First-principles data

OFR2 predicts that Ti₂NbSi₂ in P4/mbm (-1.5% strain applied along the [110] axis) has a theoretical E_gap of 0.0 eV.